formula & space group & system & method & result \\
\hline
Mn$_2$BaPSb & I4mm & AFM, alternating (001) planes & DFT-r2SCAN & D(E) averaged from about 0.4 eV below to about 0.4 eV above E$_F$ 0.659 states/eV per atom; maximum spin magnetic moment on a single atom 2.323 Bohr magnetons \\
SnMo$_4$STe$_9$ & Cm & - & GAM & D(E) averaged from about 0.4 eV below to about 0.4 eV above E$_F$ 0.368 states/eV per atom \\
ZnCoSr$_3$O$_6$ & R$\bar{3}$c & spin-polarized, FM & DFT-PBEsol & D(E) averaged from about 0.4 eV below to about 0.4 eV above E$_F$ 0.356 states/eV per atom; DOS spin polarization near E$_F$ -76.28 %; maximum spin magnetic moment on a single atom 0.727 Bohr magnetons \\
WMo2O8 & C2/m & - & DFT (LDA) & D(E) averaged from about 0.4 eV below to about 0.4 eV above E$_F$ 0.271 states/eV per atom \\
SnPTe$_3$ & P2$_1$/m & - & WC & D(E) averaged from about 0.4 eV below to about 0.4 eV above E$_F$ 0.379 states/eV per atom \\
Ru$_2$SrBaO$_6$ & P6$_3$/mmc & - & DFT-r2SCAN & D(E) averaged from about 0.4 eV below to about 0.4 eV above E$_F$ 0.580 states/eV per atom \\
Hf$_4$Ta$_2$TiZrGe$_4$ & Pmm2 & - & DFT-PBEsol & D(E) averaged from about 0.4 eV below to about 0.4 eV above E$_F$ 0.671 states/eV per atom \\
Mg3WPd12 & P4/mmm & at 12 GPa & DFT-r2SCAN & D(E) averaged from about 0.4 eV below to about 0.4 eV above E$_F$ 0.650 states/eV per atom \\